First-principles data

formula	case	method	remark	removal energy (at the easiest site found, with any ligands taken from the surface) [eV]
(112̄0) face of 4H-SiC, initially bare, after uptake of 29.8 F per square nanometre	removal of one surface atom as CF4(g), periodic surface cell, 1.07 nm² in area	HSE06//r2SCAN+rVV10	not checked against measurements; a rebuilt layer, which a real surface needn't reach; an upper bound; not fully relaxed	7.82
Cl-adsorbed In₀.₅Ga₀.₅As(110) (θ = 5.5 Cl/nm², initially adsorbate-free surface)	removal of one surface atom as InCl(g), periodic surface cell, 1.46 nm² in area	HSE06//r2SCAN+rVV10	not checked against measurements; a rebuilt layer, which a real surface needn't reach; an upper bound; the alloy is an ordered stand-in	1.93
initially clean (100) surface of ZrN after 9.5 N per nm² have each been replaced by 2 O	removal of one surface atom as ZrO2(g), periodic surface cell, 0.84 nm² in area	r2SCAN+rVV10	not checked against measurements; a rebuilt layer, which a real surface needn't reach; an upper bound; the slab may be too thin	9.13
Cl-adsorbed Rh(111) (θ = 12.1 Cl/nm², initially adsorbate-free surface)	removal of one surface atom as RhCl2(g), periodic surface cell, 0.75 nm² in area	rev-vdW-DF2//r2SCAN+rVV10	not checked against measurements; a rebuilt layer, which a real surface needn't reach; an upper bound; r2SCAN+rVV10's magnetism here may be an artefact	2.72
initially clean α-Al₂O₃(0001) slab in which 7.3 oxygen atoms per nm² have each been exchanged for 2 F	removal of one surface atom as AlF3(g), periodic surface cell, 1.37 nm² in area	HSE06//r2SCAN+rVV10	not checked against measurements; a rebuilt layer, which a real surface needn't reach; an upper bound	2.29
F-adsorbed GaAs(110) (θ = 3.0 F/nm², initially adsorbate-free surface)	removal of one surface atom as AsF3(g), periodic surface cell, 1.35 nm² in area	r2SCAN+rVV10	not checked against measurements; a rebuilt layer, which a real surface needn't reach; an upper bound	4.79
Ge(110):H, one H on each top Ge atom, after substituting Br for 6.6 H per nm²	removal of one surface atom as GeBr2(g), periodic surface cell, 1.36 nm² in area	r2SCAN+rVV10	not checked against measurements; an upper bound	2.85
AlN(0001), with NH2 on three in four of the top Al atoms and NH3 on the rest, after adsorbing 6.0 HCl per nm²	removal of one surface atom as NH3(g), 1.00 nm² cell	rev-vdW-DF2//r2SCAN+rVV10	not checked against measurements; an upper bound; the polar slab has an unscreened field	0.69
Si(100)-(2×1):Br (one Br on each dimer atom) with 5.1 Br per nm² replaced by F	removal of one surface atom as SiF4(g), periodic surface cell, 1.18 nm² in area	RPBE//r2SCAN+rVV10	not checked against measurements; an upper bound	3.77
HF/Si₀.₅Ge₀.₅(100)-p(2×2) (buckled dimers) at 6.5 HF nm⁻², from the clean surface	removal of one surface atom as GeF4(g), periodic surface cell, 1.23 nm² in area	rev-vdW-DF2//r2SCAN+rVV10	not checked against measurements; a rebuilt layer, which a real surface needn't reach; an upper bound; one random arrangement of the alloy	6.73
initially bare W(100), after adsorbing 20.0 F per nm²	removal of one surface atom as WF4(g), 0.80 nm² cell	rev-vdW-DF2//r2SCAN+rVV10	not checked against measurements; a rebuilt layer, which a real surface needn't reach; an upper bound; r2SCAN+rVV10's magnetism here may be an artefact	2.35
GaN(0001) with 75% of the surface Ga atoms terminated by OH and 25% by H₂O, after replacement of 5.7 OH/nm² with Br	removal of one surface atom as GaBr3(g), periodic surface cell, 1.05 nm² in area	r2SCAN+rVV10	not checked against measurements; a rebuilt layer, which a real surface needn't reach; an upper bound; the polar slab has an unscreened field; the starting surface has a lower form	5.97